Crystal  Case  Theory  Remark  Result
Si dangling bond (backed by two Si and one O) with Al in place of the Si near the interface of HfO2/SiO2 on Si(001)  0.5 Å into the Si from interface 4, the lower (001) face of Si against SiO2  HSE06  one site in one model; this method missed its lab check  isotropic 27Al hyperfine parameter at the most spin-polarized atom in charge state -1 654.7 MHz
near-interface V_O, amorphous Al2O3 on 1L MoS2  2.1 Å into the amorphous Al2O3 from interface 1, at a site bonded to 3 Al  HSE06+D3(BJ)  one site in one model; this method missed its lab check  isotropic 27Al hyperfine parameter at the most spin-polarized atom in charge state +1 522.4 MHz